First-principles data

1. Pb3C2Ge (P3m1): DFT-PBE formation energy per atom 1.16 eV atom⁻¹
2. GaAl2As3 (Cmcm): DFT-PBE formation energy per atom -0.14 eV atom⁻¹